1. CHC* on Si-terminated tetragonal MoSi2(112), A = 1.24 nm²: optB88-vdW//rev-vdW-DF2 (remark: not checked against measurements; the surface itself rearranges; at best metastable in rev-vdW-DF2; a forced packing, past saturation) mean energy of formation per adsorbate from CH4(g) and H2(g) at 12.9 per nm² 3.71 eV
2. amorphous In-Ga-Zn oxide (In:Ga:Zn = 2:1:1), O atom (bonded to 2 In, 1 Ga and 1 Zn at 1.84 to 2.34 Å), defect-free, quenched sample 1: r2SCAN with semicore states (remark: such values missed their lab check; a learned potential made the glass) oxygen-17 quadrupolar coupling C_Q 2.90 MHz
3. Hf(MeCp)2Me(OMe) adsorbed on Mo(110), with half a layer of O in threefold hollows (2×1), adsorbed as the whole molecule, 0.55 per square nanometre: r2SCAN+rVV10 (remark: at best metastable, as a reacted form is lower in r2SCAN+rVV10) shortest bond length between an C atom of the adsorbate and an Mo atom of the surface 2.33 Å, largest change in d(Hf–C) from the free to the adsorbed molecule 0.202 Å, largest change in d(Hf–O) from the free to the adsorbed molecule -0.022 Å, largest change in d(C–O) from the free to the adsorbed molecule 0.011 Å
4. V_O with 2 added H near the a-Al2O3/a-InGaZn4O7 interface, 0.2 angstroms inside the InGaZn4O7 (amorphous) from interface 2: r2SCAN (remark: one site in one model; a lower structure may be missing; the passivant doesn't stay bonded at the defect; includes a wider rearrangement of the stack; not checked against measurements) Eb (positive = bound) vs. 2 isolated interstitial H atoms 6.9 Å into a-InGaZn4O7, EF at the VBM of a-InGaZn4O7 -0.51 eV, binding energy relative to 2 separated H interstitials 6.9 Å deep in amorphous InGaZn4O7 (positive for binding), with the Fermi level at the a-InGaZn4O7 midgap -0.51 eV
5. gas-phase dissociative electron attachment e⁻ + AlMe2(NCO) → AlMe2 + NCO⁻: PBE0-D3(BJ)//ωB97X-D3(BJ) (remark: not checked against measurements) thermochemical threshold at 0 K 1.91 eV
6. isolated N⁰–Lu⁰ atom pair, CM-frame energies, classical scattering off the repulsive wall of the lowest electronic state found: scalar-relativistic LDA (remark: not checked against measurements) transport cross section at 100 eV 2.56 Å², transport cross section at 300 eV 1.61 Å², transport cross section at 1000 eV 0.831 Å², transport cross section at 3000 eV 0.398 Å²
7. TaHCl4 → TaHCl3 + Cl (gas phase): PBE0-D3(BJ)//ωB97X-D3(BJ) (remark: not checked against measurements) dissociation energy at 0 K 4.00 eV
8. C at the coincidence interface of Cu(111) with bcc Ta(110), most stable site, one solute atom per 0.78 nm², matched at 14:10 surface cells, rotated by 10.2°, Ta strained by 3.1% and -2.7%: r2SCAN (remark: an idealized interface, with no sites tried inside the Ta) nearest Ta neighbour distance from the C solute 2.06 Å, nearest Cu neighbour distance from the C solute 2.29 Å, QTAIM charge of the C solute -1.86 e, carbon solute atomic volume from Voronoi analysis 10.4 Å^3
9. gaseous TiCl: ωB97M-V//PBE0-D3(BJ) ground-state 2S+1 4
10. Al8Mo3 (C2/m): PBEsol (remark: not checked against measurements; it has a gap in HSE06, so may be no metal) resistivity–mean free path product ρλ, xx component along a, constant-λ approximation 302 ×10⁻¹⁶ Ω m², ρλ product (constant mean free path), yy, along b 501 ×10⁻¹⁶ Ω m², zz component of the ρλ product, constant mean free path approximation 373 ×10⁻¹⁶ Ω m², ρ·λ figure of merit, xz component (constant mean free path) -28.1 ×10⁻¹⁶ Ω m², directionally averaged resistivity–mean free path product, constant-λ approximation 373 ×10⁻¹⁶ Ω m²
11. TiN(001)/P4mm-BaTiO3(001)/TiN(001) capacitor under short-circuit boundary conditions, 16 cation planes thick, ending in TiO2 below and BaO above, rock-salt TiN strained to fit the film, abrupt single-domain model, polarized toward the top interface, planes counted from the interface that the polarization points away from: r2SCAN+rVV10 (remark: not checked against measurements; the electrode is strained by up to 6.1%) out-of-plane component of the cation–anion relative polar displacement for cation layer 7 0.12 Å, out-of-plane component of the cation–anion relative polar displacement for cation layer 8 0.10 Å, out-of-plane component of the cation–anion relative polar displacement for cation layer 9 0.12 Å, out-of-plane component of the cation–anion relative polar displacement for cation layer 10 0.10 Å, out-of-plane component of the cation–anion relative polar displacement for cation layer 11 0.11 Å, out-of-plane component of the cation–anion relative polar displacement for cation layer 12 0.09 Å
12. gaseous HfF4(PMe3), name: tetrafluoro(trimethylphosphine)hafnium: ωB97X-D3(BJ) Hf Hirshfeld charge 0.83 e, partial charge per F atom (Hirshfeld) -0.29 e, Hirshfeld charge on the trimethylphosphine ligand 0.34 e
13. non-crystalline In-Ga oxide of metal composition In:Ga = 3:1, O atom (bonded to 3 In and 1 Ga; 3.70 Å from the defect) at an O vacancy holding two H (charge 0; as two H on metals; the missing O was bonded to 1 In and 2 Ga; nearest metals Ga at 1.8 Å, In at 2.2 Å, Ga at 2.5 Å, Ga at 2.9 Å and Ga at 3.5 Å): r2SCAN (remark: not checked against measurements; a learned potential made the glass; with the core hole its sign may differ) O 1s BE shift (initial state only) vs. mean O BE of the defect-free film -0.20 eV, initial-state O 1s core-level shift (CLS) from the same atom's binding energy in the pristine structure -0.01 eV
14. amorphous Ga2O3, O atom (bonded to 3 Ga; 3.11 Å from the defect) at an O vacancy holding one H (charge +1; as H on metal; the missing O was bonded to 3 Ga; nearest metals Ga at 1.7 Å, Ga at 2.0 Å, Ga at 2.0 Å, Ga at 2.9 Å and Ga at 3.1 Å): r2SCAN (remark: such values missed their lab check; a learned potential made the glass) oxygen-17 quadrupolar coupling C_Q 5.92 MHz, electric-field-gradient (EFG) asymmetry η 0.39
15. perovskite-phase SrTiO3 with Ca occupying 4 of the Sr sites in 8 formula units, one quasi-random cell, (001) film clamped to the lattice of LaNiO3, space group Pm, pseudocubic axes a ≤ b, single domain at 0 K and fixed strain: r2SCAN+rVV10 with PBEsol's Born charges and ε∞ (remark: this method missed its lab check; the perovskite cell's tilts and polarity may come from its cation order; for one orientation of the dopants; the cell is polar, so this may be a frozen ferroelectric's response; omits the quantum motion that keeps real SrTiO3 non-polar) out-of-plane differential permittivity averaged over fields from −1 to +1 MV/cm 61.1, out-of-plane ΔP at 1 MV/cm (stiffer polarity) 4.24 μC/cm², electrostatic energy density stored at 1 MV/cm in the dielectrically stiffer direction along the film normal 2.05 J/cm³
16. Cu2O(100) with 5.6 bridging OH/nm² (model of native copper oxide), bis(dimethylamino)dimethylsilane adsorbed, supercell area of 1.43 nm²: optB88-vdW//r2SCAN+rVV10 (remark: not checked against measurements) energy of molecular adsorption, with negative values meaning bound -1.11 eV